compound	symmetry	case	functional	lattice contribution to the c-axis thermal conductivity at 300 K from Boltzmann transport theory at the r2SCAN level [W/mK]
strontium selenate	I41/a	temperature: 300	DFT (r2SCAN)	2.80
MgGa2Te4	I-4	temperature: 300	r2SCAN+rVV10	5.06
SrIn2P2	P63/mmc	-	DFT (r2SCAN)	5.32
Sr3AlO4F	I4/mcm	-	DFT (r2SCAN)	1.77
CaSn4Te5	R-3m	temperature: 300	r2SCAN+rVV10	0.98
Ga4SnSb2Te	I-4	temperature: 300	r2SCAN+rVV10	12.53
Ba2Sc2O5	Ima2	temperature: 300	DFT (r2SCAN)	3.83
Mg2InSbO6	R3	temperature: 300, grain: 20	DFT (r2SCAN)	10.53
Ba4Nb2O9	P-6	temperature: 300	DFT (r2SCAN)	1.31
Zn3BeTe4	I-42m	temperature: 300	DFT (r2SCAN)	13.65
Cd2SeS	I-42d	temperature: 300	DFT (r2SCAN)	7.75
Zn3Al2Te6	C2	temperature: 300	r2SCAN+rVV10	5.87